quartz (silicon(IV) oxide) [#154], lead on the silicon site, charge -1, spin 1/2, about C1 symmetry, nucleus: O with 1 Si at 1.57 Å and 1 Pb at 2.11 Å, 2.11 Å from the atom with the most spin / DD-PBE0 on HSE06 geometries / isotropic hyperfine interaction with the oxygen-17 nucleus -69.3 MHz / ¹⁷O anisotropic HFCC A$_{aniso}$ (A∥ = A$_{iso}$ + 2A_aniso) -9.60 MHz / ¹⁷O quadrupole coupling constant -4.62 MHz / spin-up minus spin-down electron count in the atom's Voronoi cell 0.056 electrons
monoclinic zirconium(IV) oxide, complex formed by nitrogen on the oxygen site and the fluorine interstitial, charge -1, spin 1/2, on the O site with 3 Zr at a mean 2.09 Å, about C1 symmetry, nucleus: O with 4 Zr at 2.13 to 2.33 Å, 2.67 Å from the atom with the most spin / DD-PBE0 on HSE06 geometries (remark: this charge is never the stable one) / isotropic hyperfine interaction with the oxygen-17 nucleus -13.0 MHz / ¹⁷O anisotropic HFCC A$_{aniso}$ (A∥ = A$_{iso}$ + 2A_aniso) -3.91 MHz / ¹⁷O quadrupole coupling constant -0.91 MHz / spin-up minus spin-down electron count in the atom's Voronoi cell 0.022 electrons
monoclinic HfO2 [P21/c], In on Hf's site next to interstitial Li, charge +1, spin 1/2, about C1 symmetry, nucleus: O with 3 Hf at 2.04 to 2.12 Å, 2.78 Å from the atom with the most spin / r2SCAN on HSE06 geometries (remark: in a test radical the isotropic part was over 25% off the all-electron value) / isotropic hyperfine interaction with the oxygen-17 nucleus -6.87 MHz / ¹⁷O anisotropic HFCC A$_{aniso}$ (A∥ = A$_{iso}$ + 2A_aniso) -7.48 MHz
ordered Hf$_{0.5}$Zr$_{0.5}$O$_{2}$ [#7], complex formed by scandium on the hafnium site and the oxygen vacancy, polar orthorhombic phase, Hf and Zr in alternate (001) planes, charge +2, spin 1/2, on the O site with 2 Hf and 1 Zr at a mean 2.11 Å, about C1 symmetry, nucleus: O with 1 Hf at 2.09 Å and 2 Zr at 2.10 to 2.16 Å, 2.6 Å from the atom with the most spin / DD-PBE0 on HSE06 geometries / isotropic hyperfine interaction with the oxygen-17 nucleus -6.60 MHz / ¹⁷O anisotropic HFCC A$_{aniso}$ (A∥ = A$_{iso}$ + 2A_aniso) -6.71 MHz / ¹⁷O quadrupole coupling constant 1.06 MHz / spin-up minus spin-down electron count in the atom's Voronoi cell 0.037 electrons
β-Ga2O3 [C2/m], Fe on Ga's site next to Li on Ga's site, charge -2, spin 5/2, on the Ga site with 6 O at a mean 2.00 Å and the Ga site with 6 O at a mean 2.00 Å, about C1 symmetry, nucleus: O with 2 Ga at 1.82 to 1.92 Å and 1 Fe at 2.03 Å, 2.03 Å from the atom with the most spin / PBEsol on HSE06 geometries / isotropic hyperfine interaction with the oxygen-17 nucleus -13.3 MHz / ¹⁷O anisotropic HFCC A$_{aniso}$ (A∥ = A$_{iso}$ + 2A_aniso) -2.21 MHz / ¹⁷O quadrupole coupling constant 4.22 MHz / spin-up minus spin-down electron count in the atom's Voronoi cell 0.127 electrons
α-Al2O3 [R-3c], Ge on Al's site next to Si on Al's site, charge +1, spin 1/2, about C1 symmetry, nucleus: O with 3 Al at 1.85 to 1.97 Å and 1 Ge at 1.94 Å, 1.94 Å from the atom with the most spin / HSE06 hybrid DFT (remark: this charge is never the stable one) / isotropic hyperfine interaction with the oxygen-17 nucleus -134 MHz / ¹⁷O anisotropic HFCC A$_{aniso}$ (A∥ = A$_{iso}$ + 2A_aniso) -19.7 MHz / spin-up minus spin-down electron count in the atom's Voronoi cell 0.117 electrons / PAW-sphere s spin population of the atom 0.015 electrons / site-projected net spin of p character (PAW sphere) 0.092 electrons
MgO [Fm-3m], B on Mg's site next to Sc on Mg's site, charge +1, spin 1/2, about Cs symmetry, nucleus: O with 5 Mg at 1.97 to 2.05 Å, 2.77 Å from the atom with the most spin / HSE06 hybrid DFT / isotropic hyperfine interaction with the oxygen-17 nucleus -40.3 MHz / ¹⁷O anisotropic HFCC A$_{aniso}$ (A∥ = A$_{iso}$ + 2A_aniso) -4.58 MHz / ¹⁷O quadrupole coupling constant 1.58 MHz / nuclear quadrupole coupling asymmetry η 0.07 / spin-up minus spin-down electron count in the atom's Voronoi cell 0.041 electrons / PAW-sphere s spin population of the atom 0.005 electrons